According to r²SCAN, tetragonal Sr₂Au₄InSi₃ in P4̄m2 has a ⟨q_Bader⟩(Sr) of 1.43 e, a ⟨q_Bader⟩(Au) of -1.04 e, a ⟨q_Bader⟩(In) of 0.49 e and a ⟨q_Bader⟩(Si) of 0.27 e.
At the r²SCAN level, orthorhombic MgAg₁₄Sb in Amm2 shows a N(EF) of 0.25 per eV per atom.
According to r²SCAN, monoclinic lead scandium antimonate (Pb₂ScSbO₆) in C2/c has a mean atomic volume of 13.4 A^3/atom.
At the r2SCAN+U level, triclinic Co₃Cr₄(PO₄)₆ in P1̄ shows a me* of 4.90 mₑ.
According to r2SCAN+rVV10, C10H10F2S2 in P-1 has a stiffness matrix element C24 of 0.4 GPa, a stiffness matrix element C25 of -0.3 GPa, a stiffness matrix element C26 of -2.3 GPa, a stiffness matrix element C34 of 2.0 GPa, a stiffness matrix element C35 of -1.1 GPa and a stiffness matrix element C36 of 0.9 GPa.
At the r2SCAN+rVV10 level, Ba6RhS2I3 in C2/m shows a total spin moment (SOC included) of 1.81 μB per formula unit.
According to r2SCAN+rVV10, orthorhombic GdPaTe₄ in Imm2 has a current spin polarization of -48 %.
According to r²SCAN, orthorhombic Sc₃Fe₄Si₄ in Immm has a per-atom electron population of the occupied Sc(3d) states of 2.0, a DOS-weighted average of E − EF over occupied Sc 3d states of -2.17 eV, a per-atom electron population of the occupied Fe(3d) states of 6.8, a DOS-weighted average of E − EF over occupied Fe 3d states of -2.56 eV, a per-atom electron population of the occupied Si(3p) states of 3.3 and a DOS-weighted average of E − EF over occupied Si 3p states of -3.26 eV.
According to r2SCAN+U, rhombohedral TlFe(SeO₄)₂ in R3̄ has an effective mass of electrons in the (001) plane of 8.5 mₑ.
At the r²SCAN level, BaCaN4 in C2 shows a d ln M/d ln V of 1.52 and a B of 56.1 GPa.
At the r²SCAN level, tetragonal Sc₉MgIn₂ in P4/mmm shows a Sc 3d projected DOS at the Fermi level (states/eV per Sc atom) of 0.88, an In 5s projected DOS at the Fermi level (states/eV per In atom) of 0.006 and an In 5p projected DOS at the Fermi level (states/eV per In atom) of 0.16.
According to r²SCAN, tetragonal KIn₄ in I4/mmm has an In 5s projected DOS at the Fermi level (states/eV per In atom) of 0.043 and an In 5p projected DOS at the Fermi level (states/eV per In atom) of 0.25.